First-principles data

Compound & Symmetry & System & Theory & Atomic volume [A^3/atom] \\
\hline
BiAsTe & Pnma, #62 & - & vdW-DF2 & 36.8 \\
Zn4CuCaBaGe3 & P-4m2, #115 & biaxial ε∥ = +3%, (001) plane & PET-OMat-S (machine-learned potential) & 20.9 \\